Simulation summary

At the r²SCAN+D4 level, CuPt2Te6 (P-31m) shows an E<sub>exf</sub> per unit area of 40.6 meV/Å^2 and an exfoliation energy per unit area without the van der Waals term of 23.47 meV/Å^2.
At the r²SCAN+rVV10 level, Bi<sub>2</sub>MgTe<sub>4</sub> (#166) shows an E<sub>exf</sub> per unit area of 18.8 meV/Å^2 and an exfoliation energy per unit area without the van der Waals term of 4.47 meV/Å^2.
According to r²SCAN+rVV10, 1T-cobalt ditelluride has an E<sub>exf</sub> per unit area of 38.5 meV/Å^2 and an exfoliation energy per unit area without the van der Waals term of 21.02 meV/Å^2.
According to r²SCAN+rVV10, GaTaO<sub>3</sub> (#148) has an E<sub>exf</sub> per unit area of 16.49 meV/Å^2.
At the r²SCAN+rVV10 level, Tl<sub>2</sub>Mg<sub>2</sub>S<sub>5</sub> (#164) shows an E<sub>exf</sub> per unit area of 17.3 meV/Å^2 and an exfoliation energy per unit area without the van der Waals term of 3.47 meV/Å^2.
According to r²SCAN+rVV10, MnGeI4 (C2/m) has an E<sub>exf</sub> per unit area of 13.3 meV/Å^2.